First-principles data

- exchange reaction Ti(C2H5)F3(g) + Zn(C2H5)2(g) → Ti(C2H5)2F2(g) + Zn(C2H5)F(g): CCSD(T)//ωB97X-D3(BJ) (remark: not checked against measurements) ΔHr(T = 298 K) 93.1 kJ mol⁻¹
- vapor-phase oxidative addition (OA) step Ni(PF3)3 + CH4 → NiH(CH3)(PF3)3: r²SCAN-D4//ωB97X-D3(BJ) (remark: the same calculation in ωB97M-V missed its lab check on transition metals' reaction enthalpies; a species has a lower, rearranged form) ΔHr(T = 298 K) 51.3 kJ mol⁻¹
- protolytic elimination of HCl from YCl3 + HI to form YCl2I in the gas phase: PBE0-D3(BJ)//ωB97X-D3(BJ) (remark: the same calculation in ωB97M-V missed its lab check on transition metals' reaction enthalpies) ΔHr(T = 298 K) 5.4 kJ mol⁻¹
- gas-phase reaction Mo(CH2CHCH2)4 + SiH3N(CH3)2 → Mo(CH2CHCH2)3(N(CH3)2) + SiH3CH2CHCH2: ωB97M-V//ωB97X-D3(BJ) (remark: not checked against measurements) ΔHr(T = 298 K) 81.9 kJ mol⁻¹, Gibbs free energy change for the reaction at 100 °C and 1 bar 67.1 kJ mol⁻¹, Gibbs free energy change for the reaction at 200 °C and 1 bar 63.7 kJ mol⁻¹, Gibbs free energy change for the reaction at 300 °C and 1 bar 60.3 kJ mol⁻¹, Gibbs free energy change for the reaction at 400 °C and 1 bar 57.0 kJ mol⁻¹
- gas-phase reaction CH2CNCCH → CHCNC + CH2: ωB97M(2)//PBE0-D3(BJ) (remark: not checked against measurements) ΔHr(T = 298 K) 396.5 kJ mol⁻¹
- gas-phase ligand exchange W((CH3)3CN)2(N(CH3)2)2 + Si2H6 → WH((CH3)3CN)2(N(CH3)2) + CH3N(CH3)SiH2SiH3: PBE0-D3(BJ)//ωB97X-D3(BJ) (remark: not checked against measurements) ΔHr(T = 298 K) 26.6 kJ mol⁻¹
- gas-phase ligand exchange TiCpCl3 + Zn(C2H5)2 → Ti(C2H5)CpCl2 + Zn(C2H5)Cl: PW6B95-D3(BJ)//ωB97X-D3(BJ) (remark: not checked against measurements) ΔHr(T = 298 K) -11.8 kJ mol⁻¹
- protolytic elimination of H2 from RhH(CO)4 + CH3SH to form Rh(CH3S)(CO)4 in the gas phase: PBE0-D3(BJ)//ωB97X-D3(BJ) (remark: the same calculation in ωB97M-V missed its lab check on transition metals' reaction enthalpies) ΔHr(T = 298 K) 15.9 kJ mol⁻¹
- gas-phase addition Mo((CH3)3CN)2Cl2 + HI → Mo((CH3)3CNH)((CH3)3CN)Cl2I: PW6B95-D3(BJ)//ωB97X-D3(BJ) (remark: not checked against measurements) ΔHr(T = 298 K) -83.8 kJ mol⁻¹
- the gas-phase protolysis SiBr4 + CH3CH(CH3)OH → SiBr3OCH(CH3)2 + HBr: PW6B95-D3(BJ)//ωB97X-D3(BJ) ΔHr(T = 298 K) -36.1 kJ mol⁻¹
- the gas-phase ligand exchange Ti(CH3)Cl3 + Al(C2H5)3 → Ti(C2H5)Cl3 + Al(C2H5)2(CH3): PBE0-D3(BJ)//ωB97X-D3(BJ) (remark: not checked against measurements) ΔHr(T = 298 K) -14.7 kJ mol⁻¹
- protolytic elimination of CH3CHCH2 from Pt(CH2CHCH2)2 + CH3SH to form Pt(CH2CHCH2)(CH3S) in the gas phase: ωB97M-V//ωB97X-D3(BJ) (remark: this method missed its lab check on transition metals' reaction enthalpies) ΔHr(T = 298 K) -1.6 kJ mol⁻¹, Gibbs free energy change for the reaction at 100 °C and 1 bar -14.5 kJ mol⁻¹, Gibbs free energy change for the reaction at 200 °C and 1 bar -16.8 kJ mol⁻¹, Gibbs free energy change for the reaction at 300 °C and 1 bar -19.0 kJ mol⁻¹, Gibbs free energy change for the reaction at 400 °C and 1 bar -20.9 kJ mol⁻¹
- exchange reaction MoO2Br2(g) + Ga(CH3)3(g) → MoO2(CH3)Br(g) + Ga(CH3)2Br(g): PW6B95-D3(BJ)//ωB97X-D3(BJ) (remark: not checked against measurements) ΔHr(T = 298 K) -33.2 kJ mol⁻¹
- gas-phase reaction Ru(C2H5)Cp(CO)2 + SiH3NHSiH3 → Ru(N(SiH3)2)Cp(CO)2 + C2H6, second reactant: a molecular model of an imide bridge; surface modeled: silicon nitride: r²SCAN-D4//ωB97X-D3(BJ) (remark: not checked against measurements) ΔHr(T = 298 K) -11.7 kJ mol⁻¹
- the gas-phase abstraction Co(tmeda)Cl2 + OH → Co(CH3N(CH2)CH2CH2N(CH3)CH3)Cl2 + H2O, tmeda: tetramethylethylenediamine: PBE0-D3(BJ)//ωB97X-D3(BJ) (remark: the same calculation in ωB97M-V missed its lab check on transition metals' reaction enthalpies; spin-contaminated) ΔHr(T = 298 K) -130.3 kJ mol⁻¹
- protolytic elimination of CH4 from AlH(CH3)2 + CH3CH2OH to form AlH(CH3CH2O)(CH3) in the gas phase: ωB97M-V//ωB97X-D3(BJ) ΔHr(T = 298 K) -145.4 kJ mol⁻¹, Gibbs free energy change for the reaction at 100 °C and 1 bar -134.5 kJ mol⁻¹, Gibbs free energy change for the reaction at 200 °C and 1 bar -131.0 kJ mol⁻¹, Gibbs free energy change for the reaction at 300 °C and 1 bar -127.4 kJ mol⁻¹, Gibbs free energy change for the reaction at 400 °C and 1 bar -123.6 kJ mol⁻¹
- vapor-phase oxidative addition (OA) step IrCl(CO)2 + CH3OH → IrH(CH3O)Cl(CO)2: PW6B95-D3(BJ)//ωB97X-D3(BJ) (remark: the same calculation in ωB97M-V missed its lab check on transition metals' reaction enthalpies) ΔHr(T = 298 K) -27.3 kJ mol⁻¹
- gas-phase reaction Al(CH3CH(CH3)O)(CH3)2 + Si(NH2)(OSiH3)3 → Al(NHSi(OSiH3)3)(CH3)2 + CH3CH(CH3)OH, second reactant: a molecular model of an amino group on oxide; surface modeled: silicon oxynitride: PBE0-D3(BJ)//ωB97X-D3(BJ) (remark: not checked against measurements; the pair has a much lower bound form, so the molecule may stay on the site instead; the new group bends back onto the metal, which a surface may not allow) ΔHr(T = 298 K) 10.0 kJ mol⁻¹